Computed values

When Hf on Al's site next to O on N's site in wurtzite AlN (P63mc) (charge +1, spin 1/2, about C1 symmetry, nucleus: Al with 4 N at 1.88 to 1.90 Å, 5.28 Å from the atom with the most spin) is calculated with r2SCAN on HSE06 geometries (remark: the isotropic part lacks core polarization), the ²⁷Al isotropic hyperfine coupling constant is 29.1 MHz and the ²⁷Al anisotropic hyperfine constant b (A∥ = a + 2b) is 1.52 MHz.
We ran r2SCAN on HSE06 geometries on F on O's site next to Zr on Al's site in alpha-Al2O3 (R-3c) (charge +1, spin 1/2, about C1 symmetry, nucleus: Al with 6 O at 1.84 to 2.00 Å, 3.56 Å from the atom with the most spin) (remark: the isotropic part lacks core polarization) and found that its ²⁷Al isotropic hyperfine coupling constant is 20.0 MHz and its ²⁷Al anisotropic hyperfine constant b (A∥ = a + 2b) is 1.20 MHz.